Computed values

[PET-MAD-S 1.6 (machine-learned potential)] indium aluminum nitride (InAl3N4) [Cm], +1.5% uniaxial strain parallel to [010]: V/N = 11.7 Å³/atom
[PBEsol] BaSrSb4O12 [P2/m], +0.75% uniaxial strain parallel to [100]: V/N = 15.3 Å³/atom